r2SCAN + SOC + Boltzmann transport with a constant relaxation time run on L21 Pd2ZrAl, r2SCAN structure (remark: the same calculation in r2SCAN missed its lab check on Hall coefficients for a constant mean free path; the lattice has imaginary phonons at 295 K in one or more functionals) finished: low-field Hall coefficient R0 at T = 295 K = 0.286 ×10⁻¹⁰ m³/C
PBEsol + Boltzmann transport with a constant mean free path run on Sc3SnC [Pm-3m], r2SCAN structure (remark: the same calculation in r2SCAN missed its lab check) finished: low-field Hall coefficient R0 at T = 295 K = -4.18 ×10⁻¹⁰ m³/C
LAK + Boltzmann transport with a constant relaxation time run on YHg [No. 221], r2SCAN structure (remark: the same calculation in r2SCAN missed its lab check on Hall coefficients for a constant mean free path; the mean Hall coefficient's sign depends on the scattering that is assumed) finished: low-field Hall coefficient R0 at T = 295 K = -0.800 ×10⁻¹⁰ m³/C
r2SCAN + Boltzmann transport with a constant relaxation time run on ScCuGe [No. 189], r2SCAN structure (remark: this method missed its lab check on Hall coefficients for a constant mean free path; the mean Hall coefficient's sign depends on the scattering that is assumed; so anisotropic that a polycrystal's value can lie far from the mean) finished: 295 K ordinary Hall coeff. (low field, B along a, − for electrons, + for holes) = -11.9 ×10⁻¹⁰ m³/C, ordinary Hall coefficient R0 in the low-field limit (T = 295 K, H ∥ c, negative for electrons) = 48.9 ×10⁻¹⁰ m³/C, direction-averaged ordinary low-field Hall coefficient RH at 295 K (negative for electrons) = 8.36 ×10⁻¹⁰ m³/C
LAK + Boltzmann transport with a constant mean free path run on Ba5Al5Pb [P-6m2], r2SCAN structure (remark: the same calculation in r2SCAN missed its lab check) finished: 295 K ordinary Hall coeff. (low field, B along a, − for electrons, + for holes) = 14.1 ×10⁻¹⁰ m³/C, ordinary Hall coefficient R0 in the low-field limit (T = 295 K, H ∥ c, negative for electrons) = -2.49 ×10⁻¹⁰ m³/C, direction-averaged ordinary low-field Hall coefficient RH at 295 K (negative for electrons) = 8.54 ×10⁻¹⁰ m³/C
r2SCAN + SOC + Boltzmann transport with a constant relaxation time run on Ba3Al2Ge2 [Immm], r2SCAN structure, axes a < b < c (remark: the same calculation in r2SCAN missed its lab check on Hall coefficients for a constant mean free path; a component's sign depends on the scattering that is assumed; so anisotropic that a polycrystal's value can lie far from the mean) finished: 295 K ordinary Hall coeff. (low field, B along a, − for electrons, + for holes) = 45.1 ×10⁻¹⁰ m³/C, ordinary Hall coefficient R0 at 295 K in a weak field parallel to b (negative for electron-like carriers) = -6.63 ×10⁻¹⁰ m³/C, ordinary Hall coefficient R0 in the low-field limit (T = 295 K, H ∥ c, negative for electrons) = 3.72 ×10⁻¹⁰ m³/C, direction-averaged ordinary low-field Hall coefficient RH at 295 K (negative for electrons) = 14.1 ×10⁻¹⁰ m³/C
r2SCAN + Boltzmann transport with a constant relaxation time run on YNiGe2 [Cmcm], r2SCAN structure, axes a < c < b (remark: this method missed its lab check on Hall coefficients for a constant mean free path; a component's sign depends on the scattering that is assumed) finished: 295 K ordinary Hall coeff. (low field, B along a, − for electrons, + for holes) = 4.89 ×10⁻¹⁰ m³/C, ordinary Hall coefficient R0 at 295 K in a weak field parallel to b (negative for electron-like carriers) = 0.355 ×10⁻¹⁰ m³/C, ordinary Hall coefficient R0 in the low-field limit (T = 295 K, H ∥ c, negative for electrons) = 1.10 ×10⁻¹⁰ m³/C, direction-averaged ordinary low-field Hall coefficient RH at 295 K (negative for electrons) = 2.12 ×10⁻¹⁰ m³/C
PBEsol + Boltzmann transport with a constant relaxation time run on gamma-titanium monohydride [No. 131], r2SCAN structure (remark: the same calculation in r2SCAN missed its lab check on Hall coefficients for a constant mean free path; the lattice has imaginary phonons at 295 K in one or more functionals; a component's sign depends on the scattering that is assumed; so anisotropic that a polycrystal's value can lie far from the mean) finished: 295 K ordinary Hall coeff. (low field, B along a, − for electrons, + for holes) = -1.29 ×10⁻¹⁰ m³/C, ordinary Hall coefficient R0 in the low-field limit (T = 295 K, H ∥ c, negative for electrons) = -0.458 ×10⁻¹⁰ m³/C, direction-averaged ordinary low-field Hall coefficient RH at 295 K (negative for electrons) = -1.01 ×10⁻¹⁰ m³/C
PBEsol + Boltzmann transport with a constant relaxation time run on Y3Au2 [No. 127], r2SCAN structure (remark: the same calculation in r2SCAN missed its lab check on Hall coefficients for a constant mean free path) finished: 295 K ordinary Hall coeff. (low field, B along a, − for electrons, + for holes) = -5.01 ×10⁻¹⁰ m³/C, ordinary Hall coefficient R0 in the low-field limit (T = 295 K, H ∥ c, negative for electrons) = 14.1 ×10⁻¹⁰ m³/C, direction-averaged ordinary low-field Hall coefficient RH at 295 K (negative for electrons) = 1.36 ×10⁻¹⁰ m³/C
HSE06 + Boltzmann transport with a constant relaxation time run on niobium subcarbide [No. 62], r2SCAN structure, axes b < c < a (remark: the same calculation in r2SCAN missed its lab check on Hall coefficients for a constant mean free path) finished: 295 K ordinary Hall coeff. (low field, B along a, − for electrons, + for holes) = -11.0 ×10⁻¹⁰ m³/C, ordinary Hall coefficient R0 at 295 K in a weak field parallel to b (negative for electron-like carriers) = -48.9 ×10⁻¹⁰ m³/C, ordinary Hall coefficient R0 in the low-field limit (T = 295 K, H ∥ c, negative for electrons) = -18.8 ×10⁻¹⁰ m³/C, direction-averaged ordinary low-field Hall coefficient RH at 295 K (negative for electrons) = -26.2 ×10⁻¹⁰ m³/C
LAK + Boltzmann transport with a constant relaxation time run on La2Ru3Ge5 [No. 72], r2SCAN structure, axes c < a < b (remark: the same calculation in r2SCAN missed its lab check on Hall coefficients for a constant mean free path; so anisotropic that a polycrystal's value can lie far from the mean) finished: 295 K ordinary Hall coeff. (low field, B along a, − for electrons, + for holes) = 18.4 ×10⁻¹⁰ m³/C, ordinary Hall coefficient R0 at 295 K in a weak field parallel to b (negative for electron-like carriers) = 46.0 ×10⁻¹⁰ m³/C, ordinary Hall coefficient R0 in the low-field limit (T = 295 K, H ∥ c, negative for electrons) = -1.97 ×10⁻¹⁰ m³/C, direction-averaged ordinary low-field Hall coefficient RH at 295 K (negative for electrons) = 20.8 ×10⁻¹⁰ m³/C
LAK + Boltzmann transport with a constant mean free path run on La3Pd4 [No. 148], r2SCAN structure (remark: the same calculation in r2SCAN missed its lab check; the mean Hall coefficient's sign depends on the scattering that is assumed; so anisotropic that a polycrystal's value can lie far from the mean) finished: 295 K ordinary Hall coeff. (low field, B along a, − for electrons, + for holes) = -1.68 ×10⁻¹⁰ m³/C, ordinary Hall coefficient R0 in the low-field limit (T = 295 K, H ∥ c, negative for electrons) = -0.923 ×10⁻¹⁰ m³/C, direction-averaged ordinary low-field Hall coefficient RH at 295 K (negative for electrons) = -1.43 ×10⁻¹⁰ m³/C